DFT results

compound	space group	system	method	remark	result
Be$_{12}$Sn$_2$O$_{15}$	P3m1	-	DFT-r2SCAN	-	bulk modulus 189 GPa
(SF3)(BF4)	P31c	-	r2SCAN+rVV10	-	density 2.12 g/cm³; energy relative to competing phases 21 meV per atom; cohesive energy 4.06 eV atom⁻¹
Rb$_5$AlO$_4$	P2$_1$/c	-	DFT-r2SCAN	-	bulk modulus 27 GPa
Bi$_2$Sn$_2$Te$_3$	R-3m	-	rev-vdW-DF2	-	mean atomic volume 32.9 Å^3/atom
ScSe	P63/mmc	spin-orbit: if heavy	phonons alone in r2SCAN, at 300 K	-	resistivity due to phonon scattering at room temperature, calculated with the r2SCAN functional and any correction for spin-orbit interaction 67.11 μΩ·cm; r2SCAN electron mean free path at room temperature, including any spin-orbit correction 5.1 nm
Tm$_5$S$_7$(10-1) surface	C2/m	-	r2SCAN+rVV10	-	specific surface energy 0.72 J m-2
AlGeO$_3$	P-31m	-	DFT-HSE06	-	mean atomic volume 11.6 Å^3/atom
ScRu$_3$B$_2$	P6/mmm	-	DFT-r2SCAN	-	bulk modulus 248 GPa
PbTe$_3$(210) surface	P4/mmm	-	r2SCAN+rVV10	-	vacuum work function 4.33 eV
MgGa3ON3	P63mc	temperature: 300	Boltzmann equation in PET-MAD, on a structure that the potential relaxed and DFT didn't	-	coherence fraction κ$_C$/κ$_L$ at room temperature (MLIP, BTE) 0.62 %; 4ph share of the total scattering rate of heat-carrying phonons at room temperature (phonon BTE with an ML potential) 3.6 %; Λ$_{50}$ at room temperature (phonon BTE, MLIP) 204.4 nm; κ$_{ph}$(300 K) along a from Boltzmann transport with a machine-learned force field 32.49 W/m·K; MLIP-based phonon thermal conductivity in the b direction at room temperature from Boltzmann transport theory 32.49 W/m·K; κ$_L$ along c at room temperature (MLIP-BTE) 52.13 W/m·K
Na$_2$CuAl$_3$Se$_6$	C2/c	-	DFT-r2SCAN	-	ΔE$_f$ -1.07 eV atom⁻¹
2H-chromium disulfide(0001) surface	-	-	r2SCAN+rVV10	-	ionization potential 6.31 eV
Pt$_2$TiO$_6$	C2/m	-	r2SCAN, from the elastic constants	-	polycrystalline P-wave velocity V$_P$ 5.44 km s⁻¹; transverse elastic wave velocity v$_t$ of the polycrystalline material 2.60 km s⁻¹; elastic Debye temperature 367 K
SiPF$_7$	P1	-	the Bethe-Salpeter equation for an X-ray absorption spectrum (on r2SCAN's bands)	-	P K-edge XANES first-peak cross section (BSE) 1.26 Mb
B1 lanthanum mononitride	-	-	DFT-HSE06	-	calculated minimum vertical gap between the valence and conduction bands 0.74 eV
W$_2$SiS$_6$	P-3m1	temperature: 300, mass of: W, mass: 96.0	Boltzmann equation in r2SCAN+rVV10, with W's mass set to 96	-	wave-like tunneling fraction of the lattice thermal conductivity at room temperature from the Boltzmann transport equation in r2SCAN with the mass of one element altered 0.00 %; relative weight of four-phonon processes in the scattering of heat-conducting phonons at room temperature after changing the mass of one atomic species (r2SCAN Boltzmann transport) 3.0 %; Λ$_{50}$ at room temperature (phonon BTE, r2SCAN, mass of one element changed) 162.4 nm; lattice thermal conductivity along the a axis at room temperature from the Boltzmann transport equation in r2SCAN with the atomic mass of one element changed 93.81 W/m·K; r2SCAN lattice thermal conductivity κ$_{lat}$ in the b direction at room temperature from the Boltzmann transport equation with one element's mass altered 93.81 W/m·K; c-axis lattice thermal conductivity at room temperature from the Boltzmann transport equation in r2SCAN with the atomic mass of one element altered 1.40 W/m·K
Be$_3$AlPSe$_3$	Pmc2$_1$	-	DFT-HSE06	-	calculated band-gap energy 3.51 eV
CdIn$_2$SnAs$_4$	I-4	-	r2SCAN+rVV10	-	shear modulus of elasticity 27 GPa; elastic modulus 70 GPa
MnFeNi$_6$	P-6m2	-	DFT-r2SCAN	-	maximum on-site magnetic moment 3.52 μ_B; spontaneous magnetization 1.45 T; absolute DOS spin polarization at E$_F$ 39 %; energy by which FM order is favored over the best competing order 89 meV per magnetic atom
ordered Mg$_{0.75}$Cd$_{0.25}$Sb$_2$	C222	-	perturbation theory (r2SCAN)	-	ε$_{inf}$ specified in the AMSET settings 14.5
La$_2$NiHfO$_6$	P2$_1$/c	temperature: 300	r2SCAN+U	without scattering by spins	largest eigenvalue of κ$_{lat}$ (r2SCAN+U, phonon BTE, T = 300 K) 4.23 W/m·K; directionally averaged isotopically pure lattice thermal conductivity κ$_{lat}$ at room temperature from the Boltzmann transport equation with r²SCAN+U 3.81 W/m·K; r2SCAN+U phonon thermal conductivity in the a direction at room temperature from Boltzmann transport theory 4.18 W/m·K; κ$_{lat}$,b (300 K, BTE, r²SCAN+U) 3.24 W/m·K; c-axis lattice thermal conductivity at room temperature from the Boltzmann transport equation with r2SCAN+U 3.99 W/m·K
bismuth zinc titanate	I4mm	-	r2SCAN+U	with spin-orbit coupling	energy relative to competing phases 51 meV per atom
HgGa2	P-3m1	(11-21) surface	r2SCAN+rVV10	-	specific surface energy 0.55 J m-2
Al$_5$Nb$_3$O$_{12}$	P6$_3$/mmc	-	r2SCAN+rVV10 with independent particles and HSE06's gap	-	spread in the absorption edge across light polarizations 1.90 eV; IPA optical dielectric constant 6.18; theoretical maximum solar cell efficiency for a film 500 nm thick 8.8 %; linear absorption coefficient at a wavelength of 589 nm 0.00 per μm